## ordered Rb₀.₅Na₁.₅Ga₂Se₃ (C2/m)
r²SCAN+rVV10 results
band centre from the valence band top (filled shells, Se 4p): -2.37 eV